Simulation summary

Q: What does LDA give for PdPtS$_2$Se$_2$(001) surface (P2$_1$/c, monoclinic) (5.6 Å thick film)?
A: The surface energy γ is 0.49 J/m2.

Q: What does PBEsol give for the (100) surface of indium (In) (I4/mmm, tetragonal) (8.4 Å thick film)?
A: The surface energy γ is 0.46 J/m2.
In the lab, In (I4/mmm) shows a mean surface energy of 0.63 J/m² (generally measured just below melting point).